We ran DFT-r2SCAN on Cu2Cr3HfS8 (Pmna) (evaluated at temperature T = 600 K) and found that its wavenumber below which modes carry 50% of the heat in a polycrystal with 100 nm grains is 47 cm⁻¹ and its wavenumber below which modes carry 90% of the heat in a polycrystal with 100 nm grains is 143 cm⁻¹.
We ran DFT-HSE06 on TlTbSe2 (R-3m) and found that its ε∞ is 7.26, its optical index n is 2.69, its birefringence is 0.124, its normal-incidence reflectance below the band gap is 0.210 and its electronic contribution to the polarizability is 18.5 Å³ per formula unit.
We ran r2SCAN+U on La2CuFeO6 (C2/m) (remark: without LO-TO splitting) and found that its highest-frequency Γ mode without LO–TO splitting is 620 cm⁻¹.
We ran DFT-r2SCAN on KZn4P3 (R-3m) (remark: has imaginary modes) and found that its most imaginary phonon frequency is -16 cm⁻¹, its phonon cut-off frequency ν_max is 350 cm⁻¹ and its highest zone-centre LO frequency is 350 cm⁻¹.